{"formula": "InSnSb", "sg": "P3m1", "case": "Ga substituting for Sn, 16.7% Ga", "xc": "r2SCAN-L", "density of states within about 0.4 eV of the Fermi level [states/eV per atom]": 0.377}
{"formula": "Ga4Mn", "sg": "Im-3m", "case": "point defect Pt_{Mn}, 1/8 substitution", "xc": "PBEsol", "density of states within about 0.4 eV of the Fermi level [states/eV per atom]": 0.478, "spin polarisation near the Fermi level [%]": 15.11, "largest spin moment on one atom [μB]": 1.192}
{"formula": "Pt2Si3", "sg": "P63/mmc", "xc": "LDA", "density of states within about 0.4 eV of the Fermi level [states/eV per atom]": 0.289}
{"formula": "NiPd2Sc", "sg": "P4/mmm", "case": "neutral point defect V_{Sc}, supercell size: 32 atoms", "xc": "HSE06", "remark": "doubtful: the cells may be in different spin or electronic states, so their differences needn't come from the stated change", "density of states within about 0.4 eV of the Fermi level [states/eV per atom]": 0.212, "spin polarisation near the Fermi level [%]": -27.48, "net spin moment of the cell [μB]": 7.219, "largest spin moment on one atom [μB]": 0.965}
{"formula": "AlIn5", "sg": "Fmmm", "case": "point defect Ge_{Al}, 1/4 substitution", "xc": "HSE06", "density of states within about 0.4 eV of the Fermi level [states/eV per atom]": 0.394}
{"formula": "RuSn2", "sg": "I4/mcm", "xc": "r2SCAN", "density of states within about 0.4 eV of the Fermi level [states/eV per atom]": 0.610}
{"formula": "Ni3CoRh12", "sg": "P4/mmm", "case": "point defect Ir_{Rh} (site 1 of 5), x_Ir = 8.33%", "xc": "OFR2", "density of states within about 0.4 eV of the Fermi level [states/eV per atom]": 1.365, "spin polarisation near the Fermi level [%]": -5.37, "largest spin moment on one atom [μB]": 1.799}
{"formula": "Ti2MnRh2CoAl2", "sg": "P-4m2", "case": "Ni substituting for Co, 1 in 4", "xc": "PBEsol", "remark": "doubtful: the average over energy may be far from the value at the Fermi level itself, and can even change the other way", "density of states within about 0.4 eV of the Fermi level [states/eV per atom]": 0.507}
{"formula": "Al9CuMo2", "sg": "P312", "case": "neutral point defect Cu_{Mo} (next to 9 Al and 3 Cu), supercell size: 36 atoms", "xc": "HSE06", "density of states within about 0.4 eV of the Fermi level [states/eV per atom]": 0.242}
{"formula": "In3RhLa3Si2", "sg": "P31m", "case": "point defect Sn_{In}, 1/9 substitution", "xc": "HSE06", "density of states within about 0.4 eV of the Fermi level [states/eV per atom]": 0.332}
{"formula": "AlIrLa", "sg": "Pnma", "case": "neutral point defect V_{Ir}, supercell size: 24 atoms", "xc": "r2SCAN+SOC", "density of states within about 0.4 eV of the Fermi level [states/eV per atom]": 0.574}
{"formula": "In3Se4", "sg": "R-3m", "case": "Co substituting for In (3-fold site), 1 in 12", "xc": "LDA", "density of states within about 0.4 eV of the Fermi level [states/eV per atom]": 0.300, "spin polarisation near the Fermi level [%]": -33.76, "net spin moment of the cell [μB]": 2.562, "largest spin moment on one atom [μB]": 2.062}
{"formula": "TiNb2WAl12", "sg": "Cmm2", "case": "neutral Nb-on-Al antisite (next to 8 Al, 3 Nb and 1 W), 48-atom cell", "xc": "HSE06", "density of states within about 0.4 eV of the Fermi level [states/eV per atom]": 0.184}
{"formula": "La4SbTe7", "sg": "P-4m2", "case": "neutral point defect V_{La} (next to 9 Te), supercell size: 24 atoms", "xc": "LDA", "remark": "doubtful", "density of states within about 0.4 eV of the Fermi level [states/eV per atom]": 0.395}
{"formula": "Al7Cu2Co5", "sg": "P4/mmm", "xc": "HSEsol", "density of states within about 0.4 eV of the Fermi level [states/eV per atom]": 0.234, "shear modulus (Hill average) [GPa]": 123.0, "Young's modulus (Hill average) [GPa]": 301.6, "elastic constant C11 [GPa]": 343.2, "elastic constant C12 [GPa]": 109.8, "elastic constant C13 [GPa]": 124.1}
{"formula": "NbRh", "sg": "Pmma", "xc": "r2SCAN+rVV10", "density of states within about 0.4 eV of the Fermi level [states/eV per atom]": 0.861}